Simulation summary

Arsenic on the silicon site in α-Si3N4 (P31c) (Wyckoff position 6c, coordinated by 4 N at an average distance of 1.74 Å) was studied in DD-RSH-CAM (remark: this charge state isn't settled), where its nearest-neighbor As-N distance (charge state -5) equals 1.88 Å and its distance of the As atom from the lattice site, charge -5 equals 2.77 Å.